Crystal & Symmetry & Case & Theory & Remark & Result \\
\hline
amorphous WO3 & - & reaction W-O + H2O → W-OH + H-O of one molecule with one W-O bond, at one 2.06 Å bond picked for a low transition state, with the attacked W bonded to 6 O, and the leaving O to 2 W at an angle of 105° to the bond & PBE0-D3(BJ) on r2SCAN+rVV10 geometries & the same calculation in r2SCAN+rVV10 missed its lab check on reaction energies; a learned potential made the glass; other bonds change too; its cells are open ones, with large voids; the search is unsure in glasses with a metal; the molecule falls apart with no barrier; includes a lasting rearrangement of the glass & reaction energy (from the free gas and the empty glass, negative if favourable) -0.47 eV \\
cubic Y2O3 & Ia-3 & F–N defect pair (F_O–N_O), charge -1, spin 1/2, about C1 symmetry, nucleus: Y with 6 O at 2.28 to 2.34 Å, 3.84 Å from the atom with the most spin & PBEsol on HSE06 geometries & hardly checked against measurements for such a metal; this charge is never the stable one; the orbital term is left out, and may be large; the isotropic part lacks core polarization & isotropic ⁸⁹Y hyperfine coupling a -33.3 MHz; axial ⁸⁹Y hyperfine coupling b (A∥ = a + 2b) -1.28 MHz \\
non-crystalline In–Ga–Zn oxide with [In]:[Ga]:[Zn] = 1:2:1 & - & O atom (bonded to 2 In and 2 Zn; 3.98 Å from the defect) at interstitial H (charge -1; as a hydroxyl; nearest metals Zn at 2.2 Å, Ga at 2.2 Å, In at 2.7 Å, Zn at 2.8 Å and Ga at 3.1 Å) & HSE06 on r2SCAN geometries & such values missed their lab check; a learned potential made the glass; metals trap two of the electrons, and in HSE06 such forms are almost never as stable as charge +1 & quadrupole coupling C_Q of ¹⁷O -2.21 MHz \\
AlN(10-10), with one OH on each top Al and one H on each top N & - & F atom (bonded to W; one of 5 alike) of intact adsorbed WF6, coverage 1.08 per nm² & r2SCAN ΔSCF on r2SCAN+rVV10 geometries & not checked against measurements; the surface is metastable, as it has a lower form; partly dissociated, with a bond stretched by over 18%; at best metastable, as a reacted form is lower; a bond of the surface opens & core-level F 1s binding-energy shift (relative to F bonded to W in gaseous WF6) -2.99 eV; initial-state part of the F 1s shift (relative to F bonded to W in gaseous WF6) -1.82 eV; final-state (screening) part of the F 1s shift (relative to F bonded to W in gaseous WF6) -1.17 eV \\
hexafluorobutadiene adsorbed on bare wurtzite ZnO(10-10) & - & intact molecule, surface coverage 0.75 nm^-2 & RPBE-D3//r2SCAN+rVV10 & not checked against measurements; a bond of the surface opens & adsorption energy (negative if bound) -1.63 eV \\
Ga3AlP4 & P-43m & Co interstitial (Co_i), chemically ordered alloy, growth conditions giving the lowest formation energy, Δμ(Co) = -0.33 eV with respect to elemental Co & r2SCAN with HSE06 band edges & a lower state may be missing; an unsure finite-size correction; not checked against measurements & formation energy with Fermi level at valence band top (charge +3) 1.98 eV \\
HfZrO4 & Pc & Ta on Hf's site next to a vacancy of O, polar orthorhombic phase, Hf and Zr in alternate (001) planes, charge -2, spin 1/2, on the O site with 1 Hf and 2 Zr at a mean 2.11 Å, about C1 symmetry, nucleus: Zr with 6 O at 2.03 to 2.31 Å, 3.06 Å from the atom with the most spin & HSE06 & hardly checked against measurements for such a metal; the isotropic part is numerically unsure by about 3 MHz; the isotropic part lacks core polarization & isotropic ⁹¹Zr hyperfine coupling a -22.2 MHz \\
CH3CNCH3_ads → CH3NCCH2_ads + H_ads on aluminum-terminated Ni2Al3(10-11) & - & - & harmonic transition-state theory on optB88-vdW//rev-vdW-DF2 & the same calculation in rev-vdW-DF2 missed its lab check on barriers & log10 of the forward rate constant in s⁻¹ (200 °C) 1.9; log10 of the forward rate constant in s⁻¹ (300 °C) 3.9; log10 of the forward rate constant in s⁻¹ (400 °C) 5.2; log10 of the backward rate constant in s⁻¹ (300 °C, per site at unit coverages) 0.9 \\
rock salt GaN with Mg on 6.25% of the cation sites and Mo on 2.08% of the cation sites & - & stress-free, one quasi-random Ga44Mg3MoN48 cell & r2SCAN+rVV10 & not checked against measurements & lattice constant a 4.223 Å \\
OsAl & Pm-3m & Ar interstitial (Ar_i), most favorable site, Ar coordination: 4 Al + 2 Os, host Os off-lattice & r²SCAN & - & Bader charge of Ar -0.49 e; Bader volume of Ar 13.2 Å³ \\
Cl diffusion along the Σ13 (431)[-111] symmetric tilt grain boundary in fcc Cu & - & - & RPBE & the same calculation in r2SCAN missed its lab check; may depend on the cell's width & migration barrier of the Cl interstitial or interstitialcy (along [-111]) 1.30 eV \\
non-crystalline In–Ga–Zn oxide with [In]:[Ga]:[Zn] = 10:1:1 & - & In atom (bonded to 5 O; 3.09 Å from the defect) at interstitial H (charge -1; as H on metal; nearest metals In at 1.9 Å, In at 2.2 Å, Ga at 2.9 Å, Zn at 2.9 Å and In at 3.1 Å) & HSE06 on r2SCAN geometries & such values missed their lab check, which had only other elements; a learned potential made the glass; usually not the lowest form at this charge & quadrupole coupling C_Q of ¹¹⁵In 245 MHz \\